Computed values

intermetallic RuTi (Pm3̄m), interstitial N, under 1 bar each of NH3 and H2, if no compound forms | PBEsol on rescaled r2SCAN geometries (remark: not checked against measurements; beyond the dilute limit, so only a formal value) | base-10 logarithm of the solid solubility of nitrogen at 800 °C in atoms per matrix atom -0.8
Mg,W-codoped polar orthorhombic HfO₂ (Pca2₁) with 3.12% Mg and 3.12% W on the cation sites, stress-free, one quasi-random Hf30MgWO64 cell | DFT-LDA | mean static relative permittivity at constant strain 21.7 | ε_a at fixed strain (static, long axis) 19.6 | static dielectric tensor component ε_22 at constant strain 23.8 | static relative permittivity ε_r along the polar c-axis at constant strain 21.7
amorphous SiO₂ slab bearing 4.1 OH per square nanometer of surface, band of the symmetric C-H stretch of CH3 bonded to N (2 modes per cell) at the reacting site before the step O-H* + (O)2Hf(NEtMe)2* → (O)3Hf(NEtMe)* + HNEtMe (earlier: Hf(NEtMe)4 binds at O-H and loses NEtMe as HNEtMe, then the grafted group loses NEtMe as HNEtMe to another O-H), 1.5 nm² cell | rev-vdW-DF2 (remark: one small patch, and a learned potential made the glass) | average length of the bonds undergoing the stretching vibration 1.108 angstrom
HfO2 (Pca21), Si on Hf's site next to Ti on Hf's site, charge -3, spin 3/2, about C1 symmetry, nucleus: Ti with 7 O at 2.19 to 2.40 Å, part of the defect and with the most spin | DD-PBE0 on HSE06 geometries (remark: transition-metal guests' couplings missed their lab check; a state with opposed spins is lower; the ground state is unsure; much of the isotropic part may be the PAW potential's error; the electron may be partly the host's own; the orbital term is left out, and may be large) | ⁴⁷Ti isotropic hyperfine coupling constant 26.5 MHz
the gas-phase ion-pair formation e⁻ + SbMe2(OSiMe3) → SbMe2⁺ + OSiMe3⁻ + e⁻ | ωB97M-V//ωB97X-D3(BJ) (remark: not checked against measurements) | thermochemical threshold at 0 K 8.27 eV
gas-phase dissociation TeH(OtBu)⁺ → TeH⁺ + OtBu | ωB97M-V//ωB97X-D3(BJ) (remark: not checked against measurements; the ion is at best metastable) | dissociation energy at 0 K 3.12 eV
hydroxylated hexagonal La2O3(0001), with 10.0 OH per nm², C atom (in C6H17HfN2O; bonded to 3 H and N; one of 2 alike) of the adsorbed product of the step O-Hf(NEtMe)3* + H2O → O-Hf(NEtMe)2(OH)* + HNEtMe (earlier: Hf(NEtMe)4 binds at O-H and loses NEtMe as HNEtMe), coverage 0.83 per nm² | PBEsol ΔSCF on r2SCAN+rVV10 geometries (remark: not checked against measurements; one of several forms of this termination; the surface is metastable, as it has a lower form; the product may have lower forms; a little less sure, as it converged slowly) | C 1s CLS referenced to C bonded to 3 H and N in free Hf(NMeEt)4, average of 4 like atoms -1.55 eV
amorphous InGaZnO_x (In/Ga/Zn molar ratio 5/1/6), In atom (neighbours O at 2.06, 2.07, 2.11, 2.16 and 2.33 Å; nearest metal In at 3.02 Å; 4.61 Å from the defect) at an O vacancy holding one H (charge 0; as H on metal; the missing O was bonded to 1 In, 1 Ga and 1 Zn; nearest metals Zn at 1.7 Å, Ga at 1.8 Å, In at 2.3 Å, Zn at 3.4 Å and Zn at 3.5 Å) | LAK on r2SCAN geometries (remark: not checked against measurements; a learned potential made the glass; it may ionize in a larger cell; the isotropic part lacks core polarization; this form is never the stable one in HSE06) | isotropic hyperfine interaction with the indium-115 nucleus 46.1 MHz | smallest-magnitude principal value of the ¹¹⁵In hyperfine tensor 45.3 MHz | principal ¹¹⁵In hyperfine coupling constant of intermediate magnitude 45.8 MHz | principal hyperfine parameter A_ii of ¹¹⁵In (largest in magnitude) 47.2 MHz
zircon-type ZrSiO₄, pair made of P at the Si position and F at the O position, charge +1, spin 1/2, about Cs symmetry, nucleus: O with 1 P at 1.54 Å and 2 Zr at 2.27 to 2.28 Å, 1.54 Å from the atom with the most spin | PBEsol on HSE06 geometries (remark: this charge is never the stable one) | a_iso(¹⁷O) -56.5 MHz | ¹⁷O anisotropic hfi parameter (A∥ − a)/2 -14.0 MHz | ¹⁷O NQCC -4.85 MHz | site spin magnetisation (Voronoi-cell integration) 0.083 electrons
H-terminated Si(111) (one H per surface Si atom), band of the torsion of CH3 bonded to N (mixed with the Hf-N stretch of N bonded to two C and Hf; torsion of CH3 bonded to C; one mode per cell) at the reacting site after the step Si-H* + Hf(NEtMe)4 → Si-Hf(NEtMe)3* + HNEtMe, 1.2 nm² cell | r2SCAN+rVV10 (remark: the product may have lower forms) | harmonic wavenumber 310 cm⁻¹ | harmonic frequency with H replaced by D 261 cm⁻¹
IrAl (Pm-3m), K migration by the vacancy mechanism, on Ir's site, paired with a vacancy of Ir | RPBE on r2SCAN geometries (remark: the same calculation in r2SCAN missed its lab check; an upper bound) | extrinsic diffusion activation energy (fixed vacancy concentration) 4.11 eV
I* on O-precovered, Si-terminated tetragonal WSi₂(112) (12.9 O/nm²), 1.24 nm² cell | RPBE//rev-vdW-DF2 (remark: the same calculation in rev-vdW-DF2 missed its lab check on clean surfaces; the surface itself rearranges; may include a further rebuilding of the surface) | binding energy to the surface (negative if bound) -1.49 eV | E_ads − E_ads(clean surface), positive if weaker 0.86 eV
inward diffusion of B at the Mo/Si-terminated tetragonal MoSi2(110) surface, 1.9 B atoms/nm², from its most stable site on the surface to that up to 2.15 Å deep | BEEF-vdW + harmonic transition-state theory on rescaled rev-vdW-DF2 geometries and vibrations (remark: not checked against measurements; the highest saddle may be that of a move along the surface; the saddle leads to a state with a displaced host atom) | decadic logarithm of the 200 °C rate coefficient in s⁻¹ 10.3 | decadic logarithm of the 300 °C rate coefficient in s⁻¹ 10.8 | decadic logarithm of the 400 °C rate coefficient in s⁻¹ 11.1
monoclinic zirconium oxide (P2₁/c), pair made of a native O interstitial and Ti at the Zr position, charge 0, atom: O with 1 O at 1.48 Å and 3 Zr at 2.12 to 2.71 Å, part of the defect | PBEsol ΔSCF on r2SCAN geometries (remark: such values missed their lab check) | O 1s BE shift referenced to the mean over O sites in the pristine host 1.92 eV
reaction Ni(tmeda)Cl* → Ni(tmeda)* + Cl* on Si-terminated NiSi2(111), tmeda: tetramethylethylenediamine | RPBE//rev-vdW-DF2 | forward activation barrier from the adsorbed reactant 0.16 eV
O on C's site with added H near the interface of nitrided SiO2 on the polar faces of 4H-SiC, 0.9 Å into the 4H-SiC from interface 1, the Si face, (0001), of 4H-SiC against nitrided SiO2 | HISS (remark: one site in one model; shallow levels aren't counted) | favoured charge state with the Fermi energy at the 4H-SiC VBM 3 e | lowest-formation-energy charge state at the 4H-SiC conduction band minimum -1 e